With MS0, we obtain for neutral Ti on the vanadium site (Ti_V) in TiVO3 in #155 (calculated in a cell of 40 atoms) (remark: not the ground state) a density of states within about 0.4 eV of the Fermi level of 0.176 states/eV per atom, a spin polarisation near the Fermi level of -54.17 %, a net spin moment of the cell of 13 μB and a largest spin moment on one atom of 2.179 μB.
Calculations on Ni-site Ir (Ir_Ni) in ZrNi2Si2 in #139 (1/10 substitution) with HSE06 yield a density of states within about 0.4 eV of the Fermi level of 0.377 states/eV per atom.
Calculations on neutral interstitial Al (Al_i) in TiNiSi-type YPdAl (calculated in a cell of 24 atoms) with r2SCAN yield a density of states within about 0.4 eV of the Fermi level of 0.504 states/eV per atom.
Calculations on neutral Cu on the Ni site (Cu_Ni) (site 1 of 4) in CrNi9Cu2 in #123 (calculated in a cell of 48 atoms) with PBEsol yield a density of states within about 0.4 eV of the Fermi level of 1.351 states/eV per atom, a spin polarisation near the Fermi level of -16.96 %, a net spin moment of the cell of 15.89 μB and a largest spin moment on one atom of 1.168 μB.
With HSE06, we obtain for MgGa3 in #221 (remark: doubtful) a density of states within about 0.4 eV of the Fermi level of 0.370 states/eV per atom.
Calculations on neutral Sc on the Y site (Sc_Y) (site 2 of 2) in La2Y3ScTe6 in #2 (calculated in a cell of 36 atoms) with v2-sregTM yield a density of states within about 0.4 eV of the Fermi level of 0.716 states/eV per atom.
With r2SCAN, we obtain for Mg2Y2Rh4SnSi3 in #8 a density of states within about 0.4 eV of the Fermi level of 0.423 states/eV per atom and an energy of mixing from MgYRh2Sn2 and MgYRh2Si2 in the P-3m1 structure of 6.024 meV/atom.
Calculations on Ti4Cu3Al in P4mm with PBEsol yield a density of states within about 0.4 eV of the Fermi level of 0.581 states/eV per atom.
With r2SCAN, we obtain for Mo substituting for Hf in Hf2Ni9As in P4/mmm (1 in 8) a density of states within about 0.4 eV of the Fermi level of 0.529 states/eV per atom.
Calculations on N-site P (P_N) in YZr4N4 in #87 (1/16 substitution) with PBEsol yield a density of states within about 0.4 eV of the Fermi level of 0.346 states/eV per atom.
Calculations on Cr-site Sb (Sb_Cr) (9-fold site) in Cr5B2P in #69 (1/20 substitution) with HSE06 yield a density of states within about 0.4 eV of the Fermi level of 0.568 states/eV per atom.
Calculations on P-site O (O_P) in CaCu4P2 in #166 (1/8 substitution) with PBEsol yield a density of states within about 0.4 eV of the Fermi level of 0.212 states/eV per atom.
Calculations on a neutral vacancy on the Ca sublattice (V_Ca) (site 1 of 2) in Ca2Au2AsSb in #156 (calculated in a cell of 24 atoms) with PBEsol yield a density of states within about 0.4 eV of the Fermi level of 0.235 states/eV per atom.
With MS-B86bl, we obtain for Ta-site Sc (Sc_Ta) in L12 TaIr3 (1/8 substitution) a density of states within about 0.4 eV of the Fermi level of 0.454 states/eV per atom.
Calculations on Cr-site Rh (Rh_Cr) in MoSi2-type Cr2Al (1/18 substitution) with LAK yield a density of states within about 0.4 eV of the Fermi level of 0.621 states/eV per atom.
Calculations on Nb9Pd25Au2 in #5 (pair in the far arrangement) with HSE12s yield a density of states within about 0.4 eV of the Fermi level of 0.410 states/eV per atom.
With AM05, we obtain for Co substituting for Ni in LaSc2Ni in P4/mmm (1 in 8) a density of states within about 0.4 eV of the Fermi level of 1.183 states/eV per atom.
Calculations on a neutral vacancy on the Mo sublattice (V_Mo) (8-fold site) in Ta4Mo3Ir in #47 (calculated in a cell of 32 atoms) with HSE06 yield a density of states within about 0.4 eV of the Fermi level of 0.484 states/eV per atom.
With r2SCAN+SOC, we obtain for Se-site Br (Br_Se) in Pd3Se2 in #146 (1/14 substitution) a density of states within about 0.4 eV of the Fermi level of 0.404 states/eV per atom.
Calculations on Sn substituting for Mg in MgRhGa in P31m (1 in 9) with vdW-DF yield a density of states within about 0.4 eV of the Fermi level of 0.378 states/eV per atom.
With HSE06, we obtain for La2FeZnC in #123 a density of states within about 0.4 eV of the Fermi level of 0.440 states/eV per atom, a shear modulus (Hill average) of 48.31 GPa, a Young's modulus (Hill average) of 123.4 GPa, an elastic constant C11 of 190.8 GPa, an elastic constant C12 of 26.90 GPa and an elastic constant C13 of 29.01 GPa.
With optB88-vdW, we obtain for TaWMo2N4 in #5 a density of states within about 0.4 eV of the Fermi level of 0.526 states/eV per atom.
With r2SCAN, we obtain for a (11-20)-oriented surface of SrPdSb in #194 (slab thickness = 9.0 Å) a density of states within about 0.4 eV of the Fermi level of 0.717 states/eV per atom.
Calculations on a neutral vacancy on the Tl sublattice (V_Tl) in Tl2CuNiF6 in #123 (calculated in a cell of 30 atoms) with vdW-DF2 (remark: not the ground state; doubtful) yield a density of states within about 0.4 eV of the Fermi level of 0.424 states/eV per atom, a spin polarisation near the Fermi level of 9.20 %, a net spin moment of the cell of 2.449 μB and a largest spin moment on one atom of 1.639 μB.